Calculated properties

Si(001)-2×1 with adsorbed H on all spectator sites, band of the wag of SiH2 bonded to C and Cl (one mode per cell) at the reacting site after the step SiH2Cl2(g) → SiH2Cl* + Cl* (at the two atoms of one dimer (bare Si and bare C)), 2.4 nm² supercell by rev-vdW-DF2 (remark: the product may have lower forms) => harmonic vibrational frequency 853 cm⁻¹
low quartz (SiO2), carbon-on-silicon substitution complexed with a magnesium-on-silicon substitution, charge -1, C1 symmetry, local vibrational mode: the highest of 2, mainly a stretch of O-C by r2SCAN meta-GGA (remark: its lab check passed, but had no case like this) => harmonic frequency 1732 cm⁻¹, harmonic wavenumber ν̃ with the defect's carbon-12 atom replaced by carbon-13 1688 cm⁻¹, harmonic vibrational frequency with ¹⁸O substituted for ¹⁶O at an O site 1.22 Å from the defect C atom 1701 cm⁻¹
AlN, carbon interstitial, charge +4, C3v symmetry, local vibrational mode: the highest of 2, 2-fold degenerate by HSE06 at r2SCAN's lattice => harmonic frequency 1292 cm⁻¹
β-Si3N4(0001) with 6.0 NH2/nm² and 6.0 NH/nm², band of the antisymmetric Si-N stretch of NH bonded to two Si (mixed with the bend of NH bonded to two Si; one mode per cell) at the reacting site after the step N-H* + MoCl5 → N-MoCl4* + HCl, 1.5 nm² supercell by r2SCAN+rVV10 (remark: such values missed their lab check in r2SCAN+rVV10; the product may have lower forms; less sure, as it couples to atoms that were held) => harmonic vibrational frequency 936 cm⁻¹
4H-SiC (P63mc, #186), silicon-on-carbon antisite defect complexed with the oxygen interstitial, 4H polytype, charge +2, C1 symmetry, local vibrational mode: the 2nd highest of 5, mostly of atoms other than the defect's O and Si, in a phonon gap by RPBE at r2SCAN's lattice (remark: its lab check passed, but had no case like this) => harmonic frequency 696 cm⁻¹
hydroxylated m-HfO2(-111) (2.3 terminal OH and 2.3 μ-OH per nm²), band of the bend of OH bonded to two Hf (the lower in wavenumber of 2 such; 2 modes per cell) at the reacting site before the step OH* + EtSH → SEt* + H2O, 1.3 nm² supercell by r2SCAN+rVV10 (remark: such values missed their lab check in r2SCAN+rVV10) => intensity-weighted band center in the harmonic approximation 936 cm⁻¹, harmonic vibrational frequency upon H-to-D isotopic substitution 679 cm⁻¹
(0001)-oriented α-Al2O3 with a hydroxylated surface (15.3 bridging OH sites/nm²), band of the O-H stretch of hydrogen-bonded OH bonded to two Al (one mode per cell) at the reacting site after the step O-H* + SiMe2(NMe2)2 → O-SiMe2(NMe2)* + HNMe2, 1.4 nm² supercell by r2SCAN+rVV10 (remark: such values missed their lab check in r2SCAN+rVV10; the product may have lower forms) => harmonic vibrational frequency 3152 cm⁻¹, harmonic vibrational frequency upon H-to-D isotopic substitution 2301 cm⁻¹
2×1-reconstructed (100) face of germanium with each row consisting of identically oriented OH–Ge–Ge–H dimers, gain peak (mostly the O-H stretch of OH bonded to Ge; the lower in wavenumber of 2 such) in the infrared difference spectrum (after less before, reacting groups only, field normal to the surface, 20 cm-1 line width) of the step O-H* + HfCl4 → O-HfCl3* + HCl, 1.3 nm² supercell by r2SCAN+rVV10 (remark: the product may have lower forms) => harmonic vibrational frequency 3702 cm⁻¹